r2SCAN gives a dilute Y solute in hR24-WB3 (space group R-3m) a solution energy of Y on the B site of 1.25 eV, an enthalpy of solution of Y substituting for B at the solubility limit of 3.96 eV, a change in supercell volume on replacing one boron atom with yttrium of 10.0 Å3 and an Eb(Y_B–vacancy) of 1.33 eV.